Simulation summary

r2SCAN+rVV10 run on single Co adatom on Cu(111) with Ta in a quarter of its top layer (remark: the adatom is metastable, as it's lower once it enters or rearranges the surface; functionals disagree on its spin; the added element's arrangement is assumed) finished: closest Cu separation at the energetically most favourable adsorption site = 2.34 angstrom, height above the topmost atom of the clean surface at the most stable adsorption site = 1.62 angstrom, q_Bader at the most stable adsorption site = -0.05 e, absolute value of the Hirshfeld-projected spin moment on the adatom, most stable site = 1.84 μ_B